Simulation summary

Calculations on NaWO3 (Pm-3m, cubic) with r2SCAN meta-GGA yield a formation energy of -2.29 eV per atom.
With r2SCAN meta-GGA, we obtain for Sc3TiN4 (Cmmm, orthorhombic) a formation energy of -2.12 eV per atom.